Computed values

Formula	System	Functional	Remark	Result
amorphous N18.18O45.45Si36.36	O-site vacancy, mean over sites	HSE06	this method failed its lab check in oxides; a learned potential made the glass; HSE06 spreads holes too much in silica; only 3 of 6 sites gave a value	effective correlation energy U for charge state 0 4.84 eV
amorphous Ge40Te38Se22	-	r2SCAN+rVV10	a learned potential made the glass	density (d) 5.104 g/cm^3; tensile modulus 23.246 GPa; average atomic coordination 2.780; average bond distance 2.578 Å; per-atom formation energy -0.026 eV atom⁻¹
amorphous SnO2-In2O3-GeO2 (molar ratio 68.6:18.3:13)	-	r2SCAN+rVV10	a learned potential made the glass; this method failed its lab check; its conductivities tend to be low	κAF at 600 K 0.882 W/(m·K)
amorphous SiO2-Al2O3-B2O3 (molar ratio 75.8:16.8:7.5)	-	r2SCAN+rVV10	a learned potential made the glass	phonon heat capacity Cv(100 K) in the harmonic approximation 0.270 J/g·K; phonon heat capacity Cv(150 K) in the harmonic approximation 0.426 J/g·K; phonon heat capacity Cv(200 K) in the harmonic approximation 0.558 J/g·K; phonon heat capacity Cv(250 K) in the harmonic approximation 0.669 J/g·K; phonon heat capacity Cv(300 K) in the harmonic approximation 0.763 J/g·K; phonon heat capacity Cv(400 K) in the harmonic approximation 0.905 J/g·K
amorphous O66.67Sn33.33	substitutional Cu impurity at the Sn site	HSE06	this method missed its lab check; a learned potential made the glass	trap level σ over sites (vertical transition -2 → -1, energies from Ev) 0.23 eV
amorphous Si0.86Ca0.14O0.59N0.85	-	r2SCAN+rVV10	a learned potential made the glass; this method failed its lab check; its conductivities tend to be low	κAF at 100 K 0.439 W/(m·K); κAF at 150 K 0.673 W/(m·K); κAF at 200 K 0.847 W/(m·K); κAF at 250 K 0.976 W/(m·K); κAF at 400 K 1.21 W/(m·K); κAF at 500 K 1.29 W/(m·K)
amorphous Si21Ag15Te56Se8	-	r2SCAN+rVV10	a learned potential made the glass	phonon heat capacity Cv(100 K) in the harmonic approximation 0.181 J/g·K; phonon heat capacity Cv(150 K) in the harmonic approximation 0.208 J/g·K; phonon heat capacity Cv(200 K) in the harmonic approximation 0.222 J/g·K; phonon heat capacity Cv(250 K) in the harmonic approximation 0.231 J/g·K; phonon heat capacity Cv(300 K) in the harmonic approximation 0.236 J/g·K; phonon heat capacity Cv(400 K) in the harmonic approximation 0.241 J/g·K
amorphous GeO2-Al2O3-La2O3 (molar ratio 91.9:5.4:2.7)	-	r2SCAN+rVV10	a learned potential made the glass	phonon heat capacity Cv(500 K) in the harmonic approximation 0.611 J/g·K; phonon heat capacity Cv(600 K) in the harmonic approximation 0.638 J/g·K